Computed values

We ran HSE06 hybrid DFT on a neutral Sc vacancy (12-fold site) in Sc3Si (space group Pnma) (32-atom cell, Sc-rich) (remark: doubtful: it includes the strain energy of another functional's geometry) and found that its ΔEf is 2.93 eV.